Calculated properties

Within r2SCAN+rVV10, the reaction O-Zr(NEtMe)3* + O3 → O-Zr(NEtMe)2(NMeCHMe-OOOH)* (oxidant's insertion; following O-H* + Zr(NEtMe)4 → O-Zr(NEtMe)3* + HNEtMe; the grafted Zr is bonded to one O and one OH of the surface) on α-cristobalite SiO2(101) with single silanols (one OH per surface Si) at 4.9 per nm² (surface cell area 1.63 nm²) (remark: not checked against measurements; a higher saddle may lie on the way; a spin crossing wasn't calculated; an electron probably moves on adsorption; its electronic state is in doubt; one determinant describes ozone poorly; the surface has already gained unpaired spins) is found to have an E_a (relative to the adsorbed state) of 0.61 eV.

The etch step (*Ge)2(*SiF)GeF → (*Ge)2GeF2 + *Si (F moving from its neighbour; once the site has reacted with 1 F2) on Si0.5Ge0.5(100) p(2×2), clean, with buckled (asymmetric) dimers (1.22 nm² supercell) was studied in rev-vdW-DF2//r2SCAN+rVV10 (remark: r2SCAN+rVV10 missed its lab check on barriers; one random arrangement of the alloy), where its reaction barrier equals 2.19 eV and its reverse activation energy equals 0.06 eV.

Within rev-vdW-DF2//r2SCAN+rVV10, the etch step (*Ge)2(*GeH)Ge(OH) + HF(g) + HF(g) → (*Ge)2GeF(OH) + *GeH2 + HF(g) (HF breaking the Ge-Ge dimer bond, with a second HF as the proton's relay) on Ge(100)-(2×1), with one OH and one H on each dimer, and every OH on the same side of the row (at the Ge that starts bonded to O at 1.80, Ge at 2.44, Ge at 2.45 and Ge at 2.51 Å, whose 2.51 Å bond breaks, 1.28 nm² cell) (remark: r2SCAN+rVV10 missed its lab check on barriers; the relay never takes the proton) is found to have a forward barrier from the adsorbed state of 1.61 eV, an E_TS (relative to separated reactants) of -0.02 eV and a backward barrier from a reaction intermediate of 1.29 eV.

Within r2SCAN+rVV10, the reaction N-H* + N-Ta(NH2)4* → (N)2Ta(NH2)3* + NH3 (condensation; following N-H* + TaCl5 → N-TaCl4* + HCl and then N-TaCl4* + NH3 → N-TaCl3(NH2)* + HCl and then N-TaCl3(NH2)* + NH3 → N-TaCl2(NH2)2* + HCl and then N-TaCl2(NH2)2* + NH3 → N-TaCl(NH2)3* + HCl and then N-TaCl(NH2)3* + NH3 → N-Ta(NH2)4* + HCl; the grafted Ta is bonded to one NH of the surface) on β-Si3N4(0001) surface with 6.0 NH2/nm² and 6.0 NH/nm² (1.50 nm² surface cell) (remark: not checked against measurements; may be largely strain) is found to have an E_a of 1.08 eV and an activation barrier for the reverse reaction, starting from the adsorbed products of 0.57 eV.

The etch step (*P)2(*PH)GaF → the surface without it + GaF(g) (GaF leaving; once the site has reacted with 1 HF) on clean GaP(110) surface (surface unit cell of 1.25 nm²) was studied in rev-vdW-DF2//r2SCAN+rVV10 (remark: not checked against measurements; a spin crossing wasn't calculated; a structure isn't fully relaxed; it's only for a move to another site; its electronic state is in doubt; the saddle may be that of another motion), where its energy barrier equals 2.70 eV and its reverse activation barrier relative to the adsorbed products equals 1.19 eV.

The reaction H2O(g) → OH* + H* (dissociative adsorption) at the two atoms of one dimer (bare C and bare C) on 2×1-reconstructed diamond(001) surface, otherwise fully H-terminated (surface cell area 1.01 nm²) was studied in ωB97M-V//r2SCAN+rVV10 with a CCSD(T) cluster correction (remark: r2SCAN+rVV10 missed its lab check on barriers), where its E_a (relative to the adsorbed state) equals 1.23 eV, its TS energy vs. separated reactants equals 0.94 eV and its reverse activation energy equals 3.83 eV.

The reaction Bi (second layer) + Si (top layer) → Bi (top layer) + Si (second layer) (direct exchange between the top two layers; the two bonded atoms swap places directly, with no adatom or vacancy to help) on adsorbate-free Si(001)-(2×1) (surface cell area 2.36 nm²) was studied in rev-vdW-DF2//r2SCAN+rVV10 (remark: not checked against measurements), where its activation energy from an intermediate equals 0.57 eV and its activation energy of the reverse step, largest rise from a minimum to a saddle equals 1.75 eV.

The reaction SiH2Cl* → SiHCl* + H* (decomposition of an adsorbed fragment; the group's H moves to a surface Si atom that is two bonds from its site) at the two atoms of one dimer (Si-SiH2Cl and Si-Cl) on otherwise clean Si(001)-2×1, strained by +1.5% in its plane (2.44 nm² cell) was studied in RPBE//r2SCAN+rVV10 (remark: r2SCAN+rVV10 missed its lab check on barriers; a bare dimer is flat rather than buckled in some state; a spin crossing wasn't calculated; on this stretched face a flat dimer may be lower; the reference surface relaxed to a lower form), where its activation energy E_a equals 1.15 eV.

Within r2SCAN+rVV10, the etch step Cl2(g) → Cl (on 1 Hf and 1 O) + Cl (on 1 Hf), with the surface's Hf-O parted (Cl2 breaking its Cl-Cl bond) on bare monoclinic HfO2(-111) (1.31 nm² cell) (remark: not checked against measurements; a higher saddle may lie on the way; the saddle covers only a later part of the step) is found to have an activation energy E_a, referenced to the adsorbed state of 0.16 eV and an E_TS relative to the separated reactants of -0.61 eV.

Within r2SCAN+rVV10, the reaction O-H* + SnBr4 → O-SnBr3* + HBr (first ligand exchange) on amorphous InGaZnO4 with 6.9 OH per nm² (1.16 nm² cell) (remark: this method missed its lab check on barriers; a higher saddle may lie on the way; a lower path may exist; no saddle was found; one patch of a glass that a learned potential made; other bonds change too) is found to have a forward barrier from the adsorbed state of 1.33 eV and an effective barrier with desorption included (largest climb from any state to a later one along the reaction path) of 1.33 eV.

Within HSE06-D3(BJ)//r2SCAN+rVV10, the reaction PH2C(CH3)3(g) → PHC(CH3)3* + H* (dissociative adsorption) at the two atoms of one dimer (bare As and bare As) on c(4×4)β reconstruction of clean AlAs(001) (centrally placed dimer of its block, 1.28 nm² slab cell) (remark: r2SCAN+rVV10 missed its lab check on barriers) is found to have a forward barrier from the adsorbed state of 1.95 eV, an energy of the transition state with respect to the infinitely separated reactants of 1.35 eV and an overall reaction barrier, taken as the largest uphill energy difference from any earlier to any later state of 1.95 eV.

The ligand transfer F* + SiBr4 → Br* + SiFBr3, which hands Br to a top Zr atom (originally bonded to 5 F and 3 O) on fluorinated m-ZrO2(-111) with 18.0 F/nm² (surface unit cell of 1.33 nm²) was studied in rev-vdW-DF2//r2SCAN+rVV10 (remark: r2SCAN+rVV10 missed its lab check on barriers; no saddle was found; the product has a lower form; the starting site has a lower form; the surface is metastable, as it has a lower form), where its activation energy E_a, referenced to the adsorbed state equals 1.09 eV and its overall activation energy with desorption included, taken as the largest climb from any state to a later one equals 1.09 eV.